Computed values

bare anatase TiO2(101), Cl atom (bonded to Zr) of intact adsorbed ZrCl4, coverage 0.86 per nm²
functional: r²SCAN ΔSCF on r²SCAN+rVV10 geometries
remark: not checked against measurements
Cl 2p3/2 binding energy shift relative to Cl bonded to Zr in gas-phase ZrCl4: -2.58 eV
initial-state contribution to the chlorine 2p3/2 chemical shift from chlorine bonded to zirconium in ZrCl4 vapour: -1.27 eV
screening contribution to the Cl 2p3/2 binding energy shift with respect to Cl bound to Zr in gaseous ZrCl4: -1.31 eV

non-crystalline HfO2 carrying 6.7 OH per nm² of surface, Cl atom (bonded to Ge, and to Hf of the surface) of intact adsorbed GeCl4, at a coverage of 0.84/nm²
functional: r²SCAN ΔSCF on r²SCAN+rVV10 geometries
remark: not checked against measurements; one small patch, and a learned potential made the glass; at best metastable, as a reacted form is lower
Cl 2p3/2 binding energy shift relative to Cl bonded to Ge in gas-phase GeCl4: -3.43 eV
initial-state contribution to the chlorine 2p3/2 chemical shift from chlorine bonded to germanium in GeCl4 vapour: -2.07 eV
screening contribution to the Cl 2p3/2 binding energy shift with respect to Cl bound to Ge in gaseous GeCl4: -1.36 eV